r2SCAN-D4//ωB97X-D3(BJ) gives the gas-phase ion-pair formation e⁻ + SbH(NEtMe)2 → Sb(NEtMe)2⁺ + H⁻ + e⁻ (remark: not checked against measurements) a thermochemical threshold energy at 0 K of 7.74 eV.
r2SCAN-D4//ωB97X-D3(BJ) gives the gas-phase dissociative electron attachment e⁻ + Mg(EtCp)(NH2) → Mg(EtCp)⁻ + NH2 (remark: not checked against measurements) a thermochemical threshold energy at 0 K of 2.48 eV.
PBE0-D3(BJ)//ωB97X-D3(BJ) predicts that the gas-phase dissociative ionization e⁻ + S(NEt2)2 → S(NEt2)⁺ + NEt2 + 2 e⁻ (remark: not checked against measurements) has a thermochemical threshold energy at 0 K of 9.38 eV.
B2GP-PLYP-D3(BJ)//ωB97X-D3(BJ) predicts that the gas-phase dissociative ionization e⁻ + MnCp(CO)(OH2) → MnCp(OH2)⁺ + CO + 2 e⁻ (remark: not checked against measurements; a ground state's spin is unsure; spin-contaminated) has a thermochemical threshold energy at 0 K of 5.68 eV.
ωB97M-V//ωB97X-D3(BJ) gives the gas-phase dissociative electron attachment e⁻ + LaH(iPr)2 → La(iPr)2⁻ + H (remark: not checked against measurements) a thermochemical threshold energy at 0 K of 2.59 eV.
CCSD(T)//ωB97X-D3(BJ) predicts that the gas-phase ion-pair formation e⁻ + MnCp2 → MnCp⁺ + Cp⁻ + e⁻ (remark: not checked against measurements; some of this molecule's thresholds have a large triples correction; a ground state's spin is unsure) has a thermochemical threshold energy at 0 K of 8.03 eV.
CCSD(T)//ωB97X-D3(BJ) predicts that the gas-phase dissociative electron attachment e⁻ + BCl2(NEt2) → BCl2⁻ + NEt2 (remark: not checked against measurements) has a thermochemical threshold energy at 0 K of 3.98 eV.
PBE0-D3(BJ)//ωB97X-D3(BJ) predicts that the gas-phase dissociative ionization e⁻ + PtF(acac) → Pt(acac) + F⁺ + 2 e⁻ (acac: acetylacetonato) (remark: not checked against measurements) has a thermochemical threshold energy at 0 K of 21.84 eV.
CCSD(T)//ωB97X-D3(BJ) predicts that the gas-phase ion-pair formation e⁻ + AlMe(NMe2)2 → Al(NMe2)2⁺ + CH3⁻ + e⁻ (remark: not checked against measurements) has a thermochemical threshold energy at 0 K of 9.82 eV.
r2SCAN-D4//ωB97X-D3(BJ) predicts that the gas-phase dissociative electron attachment e⁻ + LaCl3(NMe3) → LaCl3⁻ + NMe3 (remark: not checked against measurements) has a thermochemical threshold energy at 0 K of -0.06 eV.
ωB97M-V//ωB97X-D3(BJ) predicts that the gas-phase dissociative ionization e⁻ + Hf(SiCl3)(NMe2)3 → Hf(NMe2)3⁺ + SiCl3 + 2 e⁻ (remark: not checked against measurements) has a thermochemical threshold energy at 0 K of 8.89 eV.
B2GP-PLYP-D3(BJ)//ωB97X-D3(BJ) gives the gas-phase ion-pair formation e⁻ + Mg(OiPr)2 → Mg(OiPr)⁻ + OiPr⁺ (rearranged) + e⁻ (remark: not checked against measurements) a thermochemical threshold energy at 0 K of 8.56 eV.
r2SCAN-D4//ωB97X-D3(BJ) predicts that the gas-phase dissociative electron attachment e⁻ + S(NHMe)(NEtMe) → S(NHMe) + NEtMe⁻ (remark: not checked against measurements) has a thermochemical threshold energy at 0 K of 1.32 eV.
PBE0-D3(BJ)//ωB97X-D3(BJ) gives the gas-phase ion-pair formation e⁻ + SeMe(NEt2) → SeMe⁻ + NEt2⁺ (rearranged) + e⁻ (remark: not checked against measurements) a thermochemical threshold energy at 0 K of 5.45 eV.
r2SCAN-D4//ωB97X-D3(BJ) predicts that the gas-phase dissociative electron attachment e⁻ + B(NH2)(NHtBu)2 → B(NHtBu)2⁻ + NH2 (remark: not checked against measurements) has a thermochemical threshold energy at 0 K of 4.73 eV.
B2GP-PLYP-D3(BJ)//ωB97X-D3(BJ) gives the gas-phase dissociative ionization e⁻ + SH(NMe2) → SH + NMe2⁺ (rearranged) + 2 e⁻ (remark: not checked against measurements) a thermochemical threshold energy at 0 K of 8.18 eV.
B2GP-PLYP-D3(BJ)//ωB97X-D3(BJ) predicts that the gas-phase dissociative electron attachment e⁻ + MnCp(C2Me2)(CO) → Mn(C2Me2)(CO)⁻ + Cp (C2Me2: 2-butyne) (remark: not checked against measurements; a ground state's spin is unsure; spin-contaminated) has a thermochemical threshold energy at 0 K of 2.73 eV.
CCSD(T)//ωB97X-D3(BJ) gives the gas-phase dissociative ionization e⁻ + SiCl3(NMe2) → SiCl3 + NMe2⁺ (rearranged) + 2 e⁻ (remark: not checked against measurements) a thermochemical threshold energy at 0 K of 9.99 eV.
PBE0-D3(BJ)//ωB97X-D3(BJ) predicts that the gas-phase ion-pair formation e⁻ + La(NMe2)2(OH) → La(NMe2)2⁺ + OH⁻ + e⁻ (remark: not checked against measurements) has a thermochemical threshold energy at 0 K of 8.03 eV.
r2SCAN-D4//ωB97X-D3(BJ) gives the gas-phase dissociative ionization e⁻ + Hf(NMe2)(OH)2 → Hf(OH)2 + NMe2⁺ (rearranged) + 2 e⁻ (remark: not checked against measurements) a thermochemical threshold energy at 0 K of 10.11 eV.
PBE0-D3(BJ)//ωB97X-D3(BJ) gives the gas-phase dissociative electron attachment e⁻ + SeCl(OtBu) → Se(OtBu) + Cl⁻ (remark: not checked against measurements) a thermochemical threshold energy at 0 K of -0.85 eV.
CCSD(T)//ωB97X-D3(BJ) predicts that the gas-phase dissociative ionization e⁻ + FeBr(CO)3 → Fe(CO)3⁺ + Br + 2 e⁻ (remark: not checked against measurements; some of this molecule's thresholds have a large triples correction; a ground state's spin is unsure) has a thermochemical threshold energy at 0 K of 10.27 eV.
CCSD(T)//ωB97X-D3(BJ) gives the gas-phase dissociative electron attachment e⁻ + Ta(NtBu)Cl → Ta(NtBu) + Cl⁻ (remark: not checked against measurements) a thermochemical threshold energy at 0 K of 0.90 eV.
CCSD(T)//ωB97X-D3(BJ) predicts that dissociative ionization of gaseous TiCl4(CO) into TiCl3(CO) + Cl⁺ + 2 e⁻ by electron impact (remark: not checked against measurements; some of this molecule's thresholds have a large triples correction) has a thermochemical threshold energy at 0 K of 16.34 eV.
B2GP-PLYP-D3(BJ)//ωB97X-D3(BJ) predicts that the gas-phase dissociative ionization e⁻ + PhNMe2 → Ph + NMe2⁺ (rearranged) + 2 e⁻ (parent molecule: N,N-dimethylaniline) (remark: this method's mean absolute error is over its lab check's limit) has a thermochemical threshold energy at 0 K of 9.73 eV.
ωB97M-V//ωB97X-D3(BJ) gives the gas-phase ion-pair formation e⁻ + CoCp(C4H6) → Co(C4H6)⁺ + Cp⁻ + e⁻ (ligand: butadiene) (remark: not checked against measurements) a thermochemical threshold energy at 0 K of 8.20 eV.
B2GP-PLYP-D3(BJ)//ωB97X-D3(BJ) gives the gas-phase dissociative ionization e⁻ + Zr(OMe)4(SMe2) → Zr(OMe)4⁺ + Me2S + 2 e⁻ (remark: not checked against measurements) a thermochemical threshold energy at 0 K of 9.49 eV.
PBE0-D3(BJ)//ωB97X-D3(BJ) gives the Cl-atom-loss DEA pathway of gaseous WCl5(py), e⁻ + WCl5(py) → WCl4(py)⁻ + Cl (py: pyridine) (remark: not checked against measurements) a thermochemical threshold energy at 0 K of 0.78 eV.
CCSD(T)//ωB97X-D3(BJ) predicts that the gas-phase dissociative ionization e⁻ + SeMe(NiPr2) → SeMe⁺ + NiPr2 + 2 e⁻ (remark: not checked against measurements) has a thermochemical threshold energy at 0 K of 10.88 eV.
B2GP-PLYP-D3(BJ)//ωB97X-D3(BJ) gives the gas-phase dissociative electron attachment e⁻ + CrO2H(NMe2) → Cr(O)H(NMe2) + O⁻ (remark: not checked against measurements; the double hybrid and the other functionals disagree; spin-contaminated) a thermochemical threshold energy at 0 K of 5.43 eV.
PBE0-D3(BJ)//ωB97X-D3(BJ) gives the gas-phase dissociative electron attachment e⁻ + ZrF4(NCMe) → ZrF3(NCMe)⁻ + F (NCMe: acetonitrile) (remark: not checked against measurements) a thermochemical threshold energy at 0 K of 4.00 eV.
ωB97M-V//ωB97X-D3(BJ) predicts that the gas-phase dissociative electron attachment e⁻ + PCl2(hmds) → PCl(hmds)⁻ + Cl (hmds: bis(trimethylsilyl)amido) (remark: not checked against measurements) has a thermochemical threshold energy at 0 K of 2.03 eV.